## the aqueous cleavage of the Si-Si bond of SiH2F-SiH3 (a cluster model of silicon) by F⁻ with NH4⁺, 3 further explicit waters, etchant at 1 mol/L, its parts already together, associative path
ωB97M-V/SMD//B3LYP-D4 results
remark: this method missed its lab check
Gibbs energy barrier at 25 °C (largest rise from the reactants or any minimum reached first): 64.0 kJ/mol
log10 of the Eyring rate per bond in s⁻¹ (25 °C, 1 mol/L of preassociated etchant): 1.6

## the aqueous cleavage of the Ge-Cl bond of Ge(OH)3-Cl by HCl, 3 further explicit waters, etchant at 1 mol/L, its parts already together, associative path
PBE0-D3(BJ)/SMD//B3LYP-D4 results
remark: this method missed its lab check
Gibbs energy barrier at 25 °C (largest rise from the reactants or any minimum reached first): 23.7 kJ/mol
log10 of the Eyring rate per bond in s⁻¹ (25 °C, 1 mol/L of preassociated etchant): 8.6

## the aqueous oxidation of the Si-Si bond of SiH2-Si on an edge of a ten-atom cage cut from silicon and capped with H, as on a (100) face (a cluster model of silicon) by H2O2 with NH3, 3 further explicit waters, etchant at 1 mol/L, its parts already together, multistep oxidation
r2SCAN-D4/SMD//B3LYP-D4 results
remark: this method missed its lab check
Gibbs energy barrier at 25 °C (largest rise from the reactants or any minimum reached first): 53.9 kJ/mol
log10 of the Eyring rate per bond in s⁻¹ (25 °C, 1 mol/L of preassociated etchant): 3.4

## the aqueous cleavage of the Si-C bond of Si(OH)3-CH3 (a cluster model of a low-k organosilicate) by water, 1 further explicit water, in pure water, an alternative to the lowest path found, dissociative path
ωB97M-V/SMD//B3LYP-D4 results
remark: this method missed its lab check; rough, as a constrained structure stands in for a saddle
Gibbs energy barrier at 25 °C (largest rise from the reactants or any minimum reached first): 223.3 kJ/mol